Simulation summary

HSE06 predicts that Y on Hf's site next to interstitial H in HfZrO4 (space group Pc) (an ordered alloy, in its lowest form at each charge) (remark: the supercell may bias an open shell's anisotropy; not checked against measurements) has a lowest principal value of the elastic dipole (positive if it expands the crystal) (charge +1, Fermi level at the valence band top) of 8.4 eV, a middle principal value of the elastic dipole (positive if it expands the crystal) (charge +1, Fermi level at the valence band top) of 14.0 eV and a highest principal value of the elastic dipole (positive if it expands the crystal) (charge +1, Fermi level at the valence band top) of 14.9 eV. RPBE on rescaled r2SCAN geometries predicts that a single Cl atom inserted into amorphous Ta50Si20N30 (single-cell value, strongest binding site, Ta neighbor distances 2.46/2.50/2.51/2.57 Å, w/o ZPE) (remark: not checked against measurements; the glass itself settled at a site, which makes this unsure; a learned potential made the glass) has a solution energy at the most stable site (per atom, from Cl2 gas) of 0.29 eV. RPBE predicts that Ru at the metal/ceramic-type coincidence boundary joining Rh(111) to the Si-terminated (111) face of 3C-SiC (one solute per 0.75 nm² of interface, lattice-matched at 4:3 surface cells with a 30° twist, mismatch strain of 0.7% and 0.7% taken up by SiC) (remark: the same calculation in r2SCAN missed its lab check; an idealized interface, with no sites tried inside the SiC; the conductor would break within itself first) has a Rice-Wang change in the work of separation per solute atom (negative if embrittling) (solute on the Rh fracture surface) of -0.10 eV. rev-vdW-DF2 gives an ordered monolayer of the aminosilane C16H34F3NSi (O-H* + R-SiMe2(NMe2) → O-SiMe2R* + HNMe2, R = 12,12,12-trifluorododecyl) on (0001) face of 4H-SiC fully covered with OH, one on each surface Si atom (remark: not checked against measurements; on the hexagonally stacked one of this polytype's two terraces; a small difference, which magnifies errors; at one density or more, the reference surface relaxed to a lower form) a reaction energy per added molecule (on going from 2.04 to 2.44 per nm², negative if favourable) of -0.7 eV and a reaction energy per added molecule (on going from 2.44 to 3.05 per nm², negative if favourable) of -0.8 eV. HSE06 predicts that carbon at the selenium position in ordered Mg0.125Zn0.875Se (space group F-43m) (ordered alloy, 16e site, first shell of 3 Zn and 1 Mg atoms, mean neighbour distance 2.47 Å) (remark: a charge may not be stable; the host's gap may be too narrow) has a transition level above valence band (+2/+1) of 0.18 eV, a transition level below conduction band (+2/+1) of 2.31 eV, a transition level above valence band (+1/0) of 0.46 eV, a transition level below conduction band (+1/0) of 2.04 eV, a transition level above valence band (0/-1) of 0.57 eV and a transition level below conduction band (0/-1) of 1.92 eV. LAK on r2SCAN geometries gives an O atom (bonded to 1 In and 2 Ga at 1.78 to 2.17 Å) in amorphous indium gallium zinc oxide with an atomic ratio of In:Ga:Zn = 1:4:1 (defect-free, melt-quenched sample 7) (remark: such values missed their lab check; a learned potential made the glass) a quadrupole coupling C_Q of ¹⁷O of 4.49 MHz. r2SCAN-D4/SMD//B3LYP-D4 with no outer waters gives the binding of HF to aqueous [MoOF(OH)3(H2O)]⁻, giving [MoOF2(OH)2]⁻ with release of 2 H2O (remark: not checked against measurements, and ωB97M-V/SMD's mean absolute error on binding constants is 9.3 log units) a log10 of the equilibrium constant at 25 °C of 10.0. RPBE//rev-vdW-DF2 predicts that adsorbed MoBr4 reacting with adsorbed Si to give adsorbed MoBr3 plus adsorbed SiBr on the Si-terminated (110) surface of Mo3Si precovered with 8.9 Si per nm² (cell cross-section 1.35 nm^2) (remark: only an estimate, as no saddle converged) has an energy of the transition state less that on the clean surface, both relative to the gas of 1.58 eV.